DFT results

We ran r²SCAN and HSE06 on SnGeMoO6 (space group P4_2nm) (remark: signs depend on the cell's orientation) and found that its piezoelectric constant e15 is -0.09 C/m2, its piezoelectric constant e31 is 0.02 C/m2 and its piezoelectric constant e33 is 0.13 C/m2.